Computed values

rev-vdW-DF2 predicts that the surface reaction cyclo[CCH(O)CH2CH2CCHCH2CH2](ads) → cyclo[CCH(O)CH2CH2CCHCH2CH](ads) + H(ads) on Rh(111) has a TS C···H distance (bond cleavage) of 1.53 Å, a magnitude of the imaginary frequency at the transition state in the rigid-slab approximation of 843 1/cm, a q_Bader(ads) at the TS of -0.68 e and a zero-point energy contribution to the forward activation barrier of -0.12 eV.
rev-vdW-DF2 predicts that the reaction CH3CH(CH3)CH2C(CH3)CH3* → CH3CH(CH3)CHC(CH3)CH3* + H* on Ru(10-11) has a TS C···H distance (bond cleavage) of 1.47 Å, a magnitude of the imaginary frequency at the transition state in the rigid-slab approximation of 626 1/cm, a q_Bader(ads) at the TS of -0.14 e and a zero-point energy contribution to the forward activation barrier of -0.11 eV.
rev-vdW-DF2 gives the bond-breaking step CH3CH2OH* → CH2CH2OH* + H* on fluorine-precovered molybdenum (110), 10.7 F nm⁻² (simulation cell of 1.12 nm² in the surface plane) (remark: the layer has a lower arrangement that the search missed; the layer rearranges into a higher form than its reference, and a lower one may exist) a TS C···H distance (bond cleavage) of 1.56 Å, a magnitude of the imaginary frequency at the transition state in the rigid-slab approximation of 1040 1/cm, a q_Bader(ads) at the TS of -0.22 e and a zero-point energy contribution to the forward activation barrier of -0.17 eV.
rev-vdW-DF2 predicts that the reaction Ir(Cp)* + O* → Ir(cyclo[CCHCHCHCH])* + OH* on Ir(211) has a TS C···H distance (bond cleavage) of 1.42 Å, a length of the forming H-O bond in the transition state of 1.18 Å, a magnitude of the imaginary frequency at the transition state in the rigid-slab approximation of 1220 1/cm, a q_Bader(ads) at the TS of -0.47 e and a zero-point energy contribution to the forward activation barrier of -0.11 eV.